Compound & Case & Theory & Remark & Result \\
\hline
clean (110) facet of Mo & reaction MoCl5 → MoCl4* + Cl* at a full inhibitor layer of ethanethiol (bound by EtSH → C2H5S* + ½ H2; 5.9 per nm²), slab cell with a surface area of 1.54 nm² & rev-vdW-DF2//r2SCAN+rVV10 & not checked against measurements; the inhibitors move aside, over an unknown barrier & ΔE$_{r}$ for forming the adsorbed products from the non-interacting reactants -1.41 eV \\
reaction CH$_{3}$C(C)CH$_{2}$* + O* → CH$_{3}$C(C)CH* + OH* on the W(110) surface & - & rev-vdW-DF2 & not checked against measurements & reaction energy at infinite separation of the adsorbed species 0.73 eV \\
bare Ru(0001) & reaction MoO2Cl2 → MoO2Cl* + Cl* at a full inhibitor layer of 3-hexyne (bound by hexyne → C6H9* + ½ H2; 3.2 per nm²), less one molecule per cell,, 1.57 nm² cell & optB88-vdW//r2SCAN+rVV10 & not checked against measurements & ΔE$_{r}$ for forming the adsorbed products from the non-interacting reactants -2.23 eV \\
the reaction TaCp(CO)4* → Ta(CO)4* + (Cp)* on Si-terminated TaSi2(10-12) & - & rev-vdW-DF2 & this method puts whole depositions too far uphill; the surface itself rearranges & reaction energy at infinite separation of the adsorbed species -0.63 eV \\